According to r²SCAN ΔSCF on r²SCAN+rVV10 geometries, a C atom (in C13H17HfO; bonded to 3 H and C; C-C 1.49 Å) of reacted Hf(MeCp)2Me(OMe) (split into C13H17HfO (on Ru) and CH3 (on Ru)) on pristine ruthenium (0001) substrate (surface coverage 0.63 nm⁻²) (remark: not checked against measurements; other products may be lower) has a core-level C 1s binding-energy shift (relative to C bonded to 3 H and C in gaseous Hf(MeCp)2Me(OMe), after adding the adsorbate-free surface's work function) of -0.50 eV.
At the LAK on r²SCAN geometries level, a Zn atom (bonded to 5 O; 2.79 Å from the defect) at an O vacancy (charge +2; the missing O was bonded to 1 In, 1 Ga and 2 Zn; nearest metals Ga at 2.1 Å, Zn at 2.4 Å, In at 2.6 Å, Zn at 2.8 Å and In at 3.1 Å) in amorphous multicomponent oxide with In, Ga and Zn cations in a mole ratio of 2:1:2 (remark: such values missed their lab check; a learned potential made the glass; includes a lasting rearrangement of the glass) shows an electric quadrupole interaction constant C_Q(⁶⁷Zn) of 26.4 MHz.
According to RPBE on r²SCAN geometries, one impact of a neutral 50 eV Kr atom on bare Si(100)-p(2×2) surface with asymmetric dimers (incidence: normal, aim offset: 0.1 Å from the highest Si, impact parameters: 0.10 Å (Si, top) and 1.82 Å (Si, 1.4 Å below top), slab: 0 K, frame: max. force on projectile) (remark: not checked against measurements; one trajectory, not a mean) has an E_pot relative to the resting slab plus the isolated projectile of 12.52 eV.
At the r²SCAN on PBEsol geometries level, silicon atoms randomly occupying zirconium lattice sites in ZrN (Fm-3m, #225) (defect-to-lattice-site ratio 5.8:100, corresponding to 12% of the zirconium positions) shows an approximate Zr share of the projected DOS at the Fermi level of 80 %, an approximate N share of the projected DOS at the Fermi level of 17 % and an approximate Si share of the projected DOS at the Fermi level of 3 %.
At the r²SCAN+rVV10 level, the reaction Zn-O + CH3OH → Zn-OCH3 + H-O of one molecule with one Zn-O bond in glassy Zn2SiO4 (one representative 2.11 Å Zn–O bond, attacked Zn bonded to 4 O, leaving O bonded to 1 Si and 3 Zn at 83°, 85° and 125° to the bond, before the molecule arrives) (remark: a learned potential made the glass) shows a Bader effective charge of the Zn being attacked of 1.39 e and a QTAIM charge of the leaving O atom of -1.49 e.
According to r2SCAN, an In atom (bonded to 6 O; 3.97 Å from the defect) at interstitial H (charge -1; as H on metal; nearest metals In at 1.8 Å, Zn at 2.6 Å, In at 3.1 Å, Zn at 3.1 Å and Zn at 3.1 Å) in amorphous In-Zn oxide (In:Zn = 1:1) (remark: not checked against measurements; a learned potential made the glass; usually not the lowest form at this charge; without the cell's charged background, about 0.2 eV higher per unit of positive charge; with the core hole its sign may differ) has an initial-state In 1s binding energy relative to the average for indium in the defect-free film of -0.18 eV and an initial-state In 1s core-level binding energy shift relative to the same atom in the defect-free structure of 0.02 eV.
At the optB88-vdW//rev-vdW-DF2 level, the reaction H2O* + I* → HI* + OH* on Sc/Si-terminated ScSi(010) (axes c < a < b) (remark: the same calculation in rev-vdW-DF2 missed its lab check) shows an E_act vs. separately adsorbed reactants of 1.05 eV.
According to PBE0-D3(BJ) on r²SCAN+rVV10 geometries, one He atom in amorphous MgAl2O4 (at one cell's lowest site, centred 2.67 Å from the nearest atom of the undisturbed glass, closest contact He to O 2.69 Å) (remark: not checked against measurements; a learned potential made the glass) has an E_sol (vs. free gas, < 0 if bound) of 0.03 eV.
According to RPBE, CuAl2 (I4/mcm, #140) (C16, tension ∥ [100], all other σij = 0) has a σ_true (tension, ε = 1%) of 1.40 GPa, a σ_true (tension, ε = 2.5%) of 3.48 GPa, a σ_true (tension, ε = 5%) of 6.32 GPa, a σ_true (tension, ε = 7.5%) of 9.13 GPa, a σ_true (tension, ε = 8.8%) of 9.47 GPa and a σ_true (tension, ε = 10%) of 10.0 GPa.
According to PBEsol on HSE06 geometries, an oxygen–phosphorus defect pair (O_{i}–P_{Ge}) in zinc blende SiGe (an ordered alloy, charge 0, spin 1/2, about Cs symmetry, nucleus: Si with 4 Ge at 2.40 to 2.41 Å, 5.98 Å from the atom with the most spin, mean of 2 alike) (remark: this charge is never the stable one; probably depends on the cell's size; sensitive to the k-mesh; the isotropic part lacks core polarization) has a ²⁹Si isotropic hyperfine coupling constant of -21.1 MHz and an anisotropic HF interaction constant b for ²⁹Si (defined by A∥ = a + 2b) of -0.81 MHz.
At the PBEsol on HSE06 geometries level, a zinc–gallium defect pair (Zn_{Ga}–Ga_{As}) in GaAs (charge 0, spin 1/2, about Cs symmetry, nucleus: Ga with 4 As at 2.45 to 2.46 Å, 6.16 Å from the atom with the most spin, mean of 2 alike) (remark: probably depends on the cell's size) shows a ∫(ρ↑ − ρ↓) dV over the atom's Voronoi cell of 0.015 electrons.
According to HSE06 on r²SCAN geometries, an In atom (bonded to 6 O at 2.07 to 2.50 Å) in amorphous multicomponent oxide with In, Ga and Zn cations in a mole ratio of 3:2:1 (defect-free, melt-quenched sample 6) (remark: such values missed their lab check, which had only other elements; a learned potential made the glass) has a quadrupole coupling constant C_Q of ¹¹⁵In of -267 MHz.
At the rev-vdW-DF2 level, the reaction MoO2(acac)2(g) + 3 H2O(g) → Mo(s) + 7/2 C2H4(g) + 3 HCHO(g) + 3 O2(g) (acac: acetylacetonate) (remark: this method missed its lab check, putting depositions too far uphill) shows a ΔE_elec of reaction of 19.53 eV, a ΔG_rxn (200 °C, each gas at 1 bar) of 14.71 eV, a ΔG_rxn (300 °C, each gas at 1 bar) of 13.84 eV and a ΔG_rxn (400 °C, each gas at 1 bar) of 12.98 eV.
According to TASK on r²SCAN+rVV10 geometries, a T-phase (P4mm) KNbO3 (001) layer between two grounded Pt (001) contacts (thickness 16 cation planes, terminated by NbO2 at the lower and KO at the upper interface, face-centered cubic platinum strained to match the film, abrupt junctions, single domain, P spontaneously reversed to point to the top electrode) (remark: not checked against measurements; a band edge is near the Fermi level in r2SCAN+rVV10, so carriers may spill into the film) has an Ez in the film (+z along the out-of-plane polarization) of 0.3 MV/cm.
According to r2SCAN, vacancy-assisted sodium migration in MoC (P-6m2, #187) (Mo-site substitutional–vacancy pair, vacancy also on the Mo site) has a Bader atomic charge of sodium in the transition-state configuration of 0.76 e, a m_Na at the TS of 0 Bohr magnetons, a relaxation volume ΔV_rel at the transition state of 1.1 Å³, a nearest sodium-carbon distance at the transition state of 2.22 Å and a nearest sodium-molybdenum distance at the transition state of 2.48 Å.
According to PBEsol + Kubo-Greenwood, randomly placed S atoms on Si sites in TiSi2 (Fddd) (2.9 per 100 lattice sites, or 4% of the Si sites, atoms at rest, averaged over directions) (remark: the extrapolation to zero broadening is over 20% unsure) has a residual resistivity ρ0 of 15.5 μΩ-cm and a specific residual resistivity of the defects ρ0/c of 5.4 μΩ cm per % of sites.
At the rev-vdW-DF2 level, the dissociation of adsorbed CF3 into adsorbed CF2 and F on Rh(100) (remark: not checked against measurements) shows a ΔrE for separately adsorbed species of -0.54 eV.
At the binary-encounter-Bethe (BEB) theory on G0W0 levels//ωB97X-D3(BJ) level, gaseous VCl3(NMe2) (name: trichloro(dimethylamido)vanadium) (remark: not checked against measurements) shows a total electron impact ionisation cross-section at 10 eV of 0.0380 Å², a total electron impact ionisation cross-section at 12 eV of 0.481 Å², a total electron impact ionisation cross-section at 15 eV of 3.14 Å², a total electron impact ionisation cross-section at 20 eV of 8.17 Å², a total electron impact ionisation cross-section at 30 eV of 15.2 Å² and a total electron impact ionisation cross-section at 50 eV of 20.8 Å².
At the r²SCAN ΔSCF on r²SCAN+rVV10 geometries level, an O atom (in C2H5O; bonded to C, and to Ga of the surface; accepting an H bond from O) of the adsorbed product of the step OH* + EtOH → OEt* + H2O on hydroxylated β-Ga2O3(010) at a terminal OH coverage of 5.8 nm⁻² and a bridging OH coverage of 5.8 nm⁻² (surface coverage 0.73 nm⁻²) (remark: its lab check passed, but had no case like this; the product may have lower forms) shows an O 1s BE (vs. E_vac of the adsorbate-free surface, one-point calibration to experiment) of 536.06 eV, a ΔEB(O 1s) relative to the substrate line of 0.32 eV, an initial-state contribution to the O 1s core-level shift relative to the substrate peak of -0.28 eV and a relaxation contribution to the O 1s chemical shift with respect to the substrate peak of 0.60 eV.
According to HSE06, substitutional scandium on the hafnium site in polar orthorhombic HfO2 (Pca21, #29) (charge 0, spin 1/2, about C1 symmetry, nucleus: O with 3 Hf at 2.10 to 2.19 Å and 1 Sc at 2.31 Å, 2.77 Å from the atom with the most spin) (remark: a lower, rearranged state exists; the electron may be partly the host's own) has a ¹⁷O A_iso of -4.01 MHz, an axial component of the ¹⁷O hyperfine tensor, (A∥ − A_iso)/2 of -4.01 MHz, a CQ(¹⁷O) of -1.46 MHz, a quadrupole asymmetry parameter of 0.35, a ∫(ρ↑ − ρ↓) dV over the atom's Voronoi cell of 0.020 electrons and a local s-channel spin population (PAW-sphere projection) of 0.001 electrons.
According to HSE06, HfO2 (polar orthorhombic, Pca2_1) co-doped with Al on 3.12% and Sc on 3.12% of cation sites, with charge-compensating vacancies on 1.56% of the O sublattice (0 GPa, Hf30AlScO63 quasirandom supercell, single configuration, single domain, 1-axis on the long axis, 3-axis on the polarization vector as defined from cubic fluorite) (remark: not checked against measurements) has a piezoelectric coefficient d33 of -2.4 pm/V, a piezoelectric coefficient d31 of -3.6 pm/V, a piezoelectric coefficient d32 of -1.3 pm/V, a piezoelectric coefficient d15 of -2.8 pm/V, a piezoelectric coefficient d24 of 5.5 pm/V and a clamped-film piezoelectric coefficient d33,f along c of -3.75 pm/V.
According to r2SCAN, a hydrogen–vacancy defect pair (H_{i}–Va_{O}) in cuprite (Cu2O) (lowest-energy configuration for each charge state) (remark: not checked against measurements) has a relaxation volume in charge state -1 with the Fermi level at the valence band maximum of -17.8 Å³, a relaxation volume in charge state -1 with the Fermi level at the conduction band minimum of -20.7 Å³, a biaxial strain coefficient of the defect formation energy ((001) plane, tensile positive), lowest value over all orientations, charge state -1, Fermi energy at the valence-band edge of 21 meV/%, a largest (most positive) strain derivative of the formation energy among defect orientations, (001) biaxial tension, charge state -1, Fermi level at the valence band maximum of 64 meV/%, a dE_f/dε for uniaxial stress ∥ [110] (ε > 0 in tension, q = -1, EF = E_VBM, min. over orientations) of 1 meV/% and a max. dE_f/dε over orientations (uniaxial stress ∥ [110], tensile ε > 0, q = -1, EF = E_VBM) of 25 meV/%.
At the r2SCAN level, an O atom (bonded to 4 In; 2.94 Å from the defect) at an O vacancy (charge 0; the missing O was bonded to 4 In; nearest metals In at 1.7 Å, In at 2.0 Å, In at 2.5 Å, In at 2.9 Å and Zn at 3.7 Å) in amorphous multicomponent oxide with In, Ga and Zn cations in a mole ratio of 10:1:1 (remark: not checked against measurements; a learned potential made the glass; with the core hole its sign may differ) shows an initial-state O 1s binding energy relative to the average for oxygen in the defect-free film of 0.15 eV and an initial-state O 1s core-level binding energy shift relative to the same atom in the defect-free structure of 0.10 eV.
At the binary-encounter-Bethe (BEB) theory on G0W0 levels//ωB97X-D3(BJ) level, gaseous Al(dmae) (name: (2-dimethylaminoethoxo)aluminium) (remark: this method missed its lab check) shows a maximum total EI cross section of 19.0 Å².
At the HSE06 level, a fluorine–cadmium defect pair (F_{i}–Cd_{Ga}) in GaN (charge -1, spin 1/2, about C1 symmetry, nucleus: N with 4 Ga at 1.94 to 1.96 Å, 2.78 Å from the atom with the most spin) shows a nitrogen-14 hyperfine interaction tensor eigenvalue closest to zero of 6.66 MHz, an intermediate-magnitude principal value of the ¹⁴N hyperfine tensor of 6.67 MHz, a largest-magnitude principal component of the nitrogen-14 hyperfine interaction of 20.4 MHz and a part of the ¹⁴N hyperfine constant a_iso due to core-electron spin polarization of -4.51 MHz.
According to ωB97M-V//ωB97X-D3(BJ), the gas-phase dissociation W(CO)5(NMe3)⁺ → W(CO)5 + NMe3⁺ (remark: not checked against measurements; far from the other functionals) has an E_diss at 0 K of 2.23 eV.
According to PW6B95-D3(BJ)//ωB97X-D3(BJ), the reactant complex (RC) of the protolysis Ta(OH)F4(g) + H2O(g) → Ta(OH)2F3(g) + HF(g) (multiplicity: singlet) (remark: not checked against measurements) has an enthalpy relative to the separated reactants at 298 K of -81.0 kJ mol⁻¹.
At the r2SCAN level, an O atom (bonded to 1 In and 2 Ga at 1.84 to 2.15 Å) in indium gallium oxide (amorphous, 1 In per 5 Ga) (defect-free, melt-quenched sample 8) (remark: such values missed their lab check; a learned potential made the glass; the sign means little, as η is near 1) shows a ¹⁷O quadrupole coupling C_Q (eQV_zz/h) of -4.78 MHz and a η (EFG) of 0.98.
According to rev-vdW-DF2, a 6-atom Re cluster on α-cristobalite SiO2(101) with 2.4 OSiMe3 and 2.4 OH per nm² (lowest form found, unreacted with the surface) (remark: the same calculation in r2SCAN+rVV10 missed its lab check; an atom lies within the surface; may include a change of the surface itself; includes the cost of raising sunken adatoms to the surface; rests on an intact structure that is metastable against reacting with the surface) has a −E_form per atom of the adsorbed cluster, relative to isolated adatoms (positive = stable) of 4.43 eV and a dissociation energy for loss of one atom as an isolated adatom of 7.06 eV.
At the harmonic transition-state theory on RPBE//rev-vdW-DF2 level, scission of surface-bound CHCC into surface-bound CHC and a carbon adatom on the Al termination of NiAl(100) (remark: a much lower path may exist) shows a log10(k1/s⁻¹), forward step, T = 200 °C of -9.0, a log10(k1/s⁻¹), forward step, T = 300 °C of -5.1, a log10(k1/s⁻¹), forward step, T = 400 °C of -2.4 and a log10 kb (s⁻¹ per site, unit coverages) at 300 °C of -5.3.
According to HSE06, a vacancy–zinc defect pair (Va_{N}–Zn_{Al}) in AlN (charge -1, spin 1/2, about Cs symmetry, nucleus: N with 4 Al at 1.87 to 1.89 Å, 1.88 Å from the atom with the most spin) has a nitrogen-14 hyperfine interaction tensor eigenvalue closest to zero of 19.5 MHz, an intermediate-magnitude principal value of the ¹⁴N hyperfine tensor of 19.8 MHz, a largest-magnitude principal component of the nitrogen-14 hyperfine interaction of 26.3 MHz and a part of the ¹⁴N hyperfine constant a_iso due to core-electron spin polarization of -1.73 MHz.
At the ωB97M-V/C-PCM//B3LYP-D4 level, the breaking of the Si-O bond by H2O attack on Si(CH3)2F-OSiH3 (a molecular model of low-k organosilicate) in aqueous media (microsolvated by 3 additional waters, in pure water, associative channel) (remark: this method missed its lab check) shows a Gibbs free energy barrier at 25 °C (largest rise from the reactants or any preceding minimum) of 104.4 kJ mol⁻¹ and a per-bond log10 TST rate (rate in s⁻¹) in water alone at T = 25 °C of -5.5.